First-principles data

We ran r2SCAN + Landauer transport on Mn substituting for Si at the Σ9 (221)[1-10] symmetric tilt grain boundary in fluorite CoSi2 (2.36 solute atoms per nm²) (remark: this method missed its lab check on pure metals' clean boundaries; what a magnetic solute adds depends strongly on the functional; may not be converged) and found that its increase in resistance-area product over the clean boundary is 1.26 fΩ m², its RA is 3.24 fΩ m², its ⟨R⟩, average electron reflection probability is 72.5 % and its Landauer conductance divided by cross-sectional area is 0.2236 ×10¹⁵ S/m².

When the B–H complex (B_Al–H_i) in aluminum nitride (total magnetization (μB): 1 for q = 0, 0 for q = -1, metastable minimum for q = 0) is calculated with HISS (remark: one charge is never the lowest (negative U); such values missed their lab check), the spectral width of the emission at T = 0 K (e⁻ capture, initial q = 0) is 0.62 eV and the photoluminescence linewidth at 0 K for recombination of a valence-band hole with the defect in charge state -1 is 0.61 eV.

We ran r2SCAN on r2SCAN+rVV10 geometries on a C atom (bonded to 3 H and N; one of 6 alike) of intact adsorbed HfCp(NMe2)3 on monoclinic HfO2(001) hydroxylated to 7.6 bridged OH groups/nm² (at a coverage of 0.95/nm²) (remark: partly dissociated, with a bond stretched by over 18%; at best metastable, as a reacted form is lower) and found that its C Bader charge (ground state) is 0.33 e, its final-state Bader charge of C, including the core-hole charge is -0.76 e, its adsorbate Bader electron gain in the core-hole state (overstates charge transfer) is 0.15 and its range (max − min) of C 1s shifts over like atoms in the initial-state approximation is 0.83 eV.

We ran HSE06 on r2SCAN geometries on cubic BN (F-43m) with Si on 1.56% of the B sites (1.3×10²¹ cm⁻³) (periodic array of neutral dopants, at the undoped r2SCAN lattice, no spin-orbit coupling) (remark: not checked against measurements) and found that its Fermi level relative to the conduction band minimum of the undoped host at the same electron concentration with a jellium background is 0.505 eV.

When the reaction O-WF5* + H2O → O-WF4(OH)* + HF (co-reactant's ligand exchange; following O-H* + WF6 → O-WF5* + HF; the grafted W is bonded to one O of the surface) on hydroxylated α-Al2O3(0001) with 15.3 bridging OH per nm² (simulation cell of area 1.37 nm²) is calculated with RPBE//r2SCAN+rVV10 (remark: r2SCAN+rVV10 missed its lab check on barriers; other bonds change too), the reverse barrier from the adsorbed products is 0.99 eV.

We ran RPBE on rescaled r2SCAN geometries on interstitial F in TiB2 (P6/mmm) (most stable site, F next to 1 B and 3 Ti, F taken from F2 gas) (remark: not checked against measurements) and found that its heat of solution without zero-point correction is 4.14 eV and its heat of solution with the ZPE correction calculated in r2SCAN is 4.21 eV.

We ran HSE06 on r2SCAN+rVV10 geometries on antipolar orthorhombic ZrO2 (space group Pbca) with an anion-site C fraction of 3.12% and a compensating O-site vacancy fraction of 3.12% (Zr32C2O60 periodic cell, no epitaxial constraint, relaxed lattice) (remark: not checked against measurements) and found that its calculated electronic band gap (counting any defect levels) is 3.2 eV.

We ran PBEsol at r2SCAN's lattice on Mg on Zr's site next to N on O's site in monoclinic ZrO2 (P21/c) (charge +3, at a 3-fold site of O, C1 symmetry, local vibrational mode: the 2nd highest of 3, mainly a stretch of O-N) (remark: its lab check passed, but had no case like this) and found that its ω_harm is 1206 1/cm.